DFT results

When the point defect Au_Ag in AgLuSn in P-62m (11.1% Au substitution) is calculated with DFT-HSE06, the mean density of states in a window of roughly ±0.4 eV centred on EF is 0.124 states/eV per atom.
We ran DFT-PBEsol on the point defect Sn_Sb in C2CuSbSc4 in P-6m2 (1-in-4 replacement) (remark: doubtful: this method may have relaxed the cell to another structure than the given one) and found that its mean density of states in a window of roughly ±0.4 eV centred on EF is 0.475 states/eV per atom.
We ran DFT-HSE06 on the point defect V_Al[0] (site 2 of 6) in Al6NiRu3 in Amm2 (supercell of 30 atoms) (remark: doubtful: the average over energy may be far from the value at the Fermi level itself, and can even change the other way) and found that its mean density of states in a window of roughly ±0.4 eV centred on EF is 0.231 states/eV per atom.
When the point defect Bi_Ca in CaO4Ti2 in Cmcm (1-in-6 replacement) is calculated with DFT-r2SCAN, the mean density of states in a window of roughly ±0.4 eV centred on EF is 0.434 states/eV per atom.
When the point defect V_Sc[0] in Ba3NbO9Sc2 in P-3m1 (supercell of 30 atoms) is calculated with AM05, the mean density of states in a window of roughly ±0.4 eV centred on EF is 0.879 states/eV per atom.
We ran DFT (LDA) on the point defect Li_In in B1 InSe (1-in-16 replacement) and found that its mean density of states in a window of roughly ±0.4 eV centred on EF is 0.403 states/eV per atom.
We ran AM05 on the point defect V_Ba[0] (site 1 of 2) in Ba3CaO9Sn2 in P-3m1 (supercell of 30 atoms) and found that its mean density of states in a window of roughly ±0.4 eV centred on EF is 0.959 states/eV per atom.
When N5Nb4Ta in Cm is calculated with DFT-PBEsol, the mean density of states in a window of roughly ±0.4 eV centred on EF is 0.147 states/eV per atom.
When PdS6Ta2 in C2/m is calculated with optB88-vdW, the mean density of states in a window of roughly ±0.4 eV centred on EF is 0.121 states/eV per atom.
When the point defect V_Se[0] in PdSeTe in P21/m (supercell of 48 atoms) is calculated with HSE03, the mean density of states in a window of roughly ±0.4 eV centred on EF is 0.367 states/eV per atom.
We ran DFT-PBEsol on the point defect Zr_La (next to 4 Cu, 10 Ge and 1 Pt) in CuGe4La2Pt in C2 (1-in-8 replacement) and found that its mean density of states in a window of roughly ±0.4 eV centred on EF is 0.359 states/eV per atom.
We ran DFT (LDA) on the point defect Mn_Sb in famatinite-type Cu3SbSe4 (1-in-4 replacement) and found that its mean density of states in a window of roughly ±0.4 eV centred on EF is 0.453 states/eV per atom, its electron spin polarization in an energy window around EF is 7.73 %, its total spin magnetic moment of the cell is 3.188 μ_B and its largest local spin magnetic moment μ_spin is 3.793 μ_B.